Simulation summary

| Compound | Space group | System | Method | Remark | Result | measured |
|---|---|---|---|---|---|---|
| MgLi2SiSe4 | I-42m | - | optB88-vdW | - | elastic constant C33 46.82 GPa; elastic constant C44 18.58 GPa; highest zone-centre vibration of the computed cell 439.5 cm⁻¹; Poisson's ratio (Hill average) 0.319; longitudinal speed of sound in a polycrystal 4.224 km/s; transverse speed of sound in a polycrystal 2.177 km/s | - |
| intermetallic WIrCo2 | No. 63 | - | r²SCAN+rVV10 | - | net moment 0.42 μB per atom | - |
| NiSeS | R-3m | sheet, 1 layer | MACE-MPA-0 (machine-learned potential) | doubtful: it includes the strain energy of another functional's geometry | energy of formation -0.21 eV per atom | - |
| Ga2Ge2O7 | No. 14 | In substituting for Ge (In_Ge), 1 out of 8 | r2SCAN meta-GGA | - | calculated gap between filled and empty levels 0.843 eV | - |
| cadmium zinc oxide CdZn3O4 | No. 121 | (1 0 0) surface, 7.0-Å-thick slab | HSE06 hybrid DFT | - | electron affinity 5.60 eV | - |
| zinc-blende GaP | No. 216 | Be substituting for Ga (Be_Ga), 1 out of 16 | HSE06 hybrid DFT | - | calculated widest gap near the Fermi level 2.198 eV; calculated gap between filled and empty levels 0.000 eV | undoped GaP (zincblende, F-43m): band gap = 2.25 eV (300 K) |
| 2H-NbS2 | No. 194 | As substituting for S (As_S), 1 out of 16 | rVV10 | - | substitution energy 1.93 eV | - |
| Sr2NiGe | R3m | Al substituting for Ge, 1 in 7 | BLYP | doubtful: it includes the strain energy of another functional's geometry | substitution energy 0.40 eV | - |
| MgCd6Te7 | Cm | - | r2SCAN meta-GGA | - | lattice constant a 8.019 Å; lattice constant b 13.89 Å; lattice constant c 26.57 Å | - |
| titanium niobium aluminum carbide Ti3Nb2Al2C3 | No. 166 | - | WC | - | density of states within about 0.4 eV of the Fermi level 0.361 states/eV per atom | - |
| NpOSe | No. 129 | neutral vacancy on the Se sublattice (V_Se), supercell size: 24 atoms, reference: pure elements | MACE-MPA-0 (machine-learned potential) | - | defect formation energy 1.48 eV | - |
| BaAu11Zn | P-1 | neutral N interstitial, 26-atom cell | SOGGA | - | density of states within about 0.4 eV of the Fermi level 0.308 states/eV per atom | - |
| TlCdSbCl6 | P312 | (11-20) surface, 10.2 Å film | SCAN | - | electron affinity 3.66 eV | - |
| ZnHg2BeSeTe3 | No. 6 | - | HSE06 hybrid DFT | - | energy of mixing from Hg3ZnSeTe3 and Be3ZnSeTe3 in the Pmm2 structure 12.16 meV/atom | - |
| cobalt chromium telluride CoCr2Te4 | No. 12 | (1 1 0) surface, 11.2-Å-thick slab | r²SCAN+rVV10 | - | work function 5.02 eV | - |
| Rb6Tl3AsP2 | C2 | - | DFT (PBEsol) | - | longitudinal speed of sound in a polycrystal 2.349 km/s; transverse speed of sound in a polycrystal 1.238 km/s; elastic Debye temperature 123.1 K | - |